We ran hybrid DFT (HSE06) on a N_B center in cubic boron nitride (charge +1, spin 1/2, about C3v symmetry, nucleus: B with 4 N at 1.55 to 1.57 Å, 2.8 Å from the atom with the most spin, mean of 3 alike) (remark: in a test radical the isotropic part was over 25% off the all-electron value) and found that its isotropic ¹¹B hyperfine coupling a is 0.13 MHz and its axial ¹¹B hyperfine coupling b (A∥ = a + 2b) is 0.82 MHz.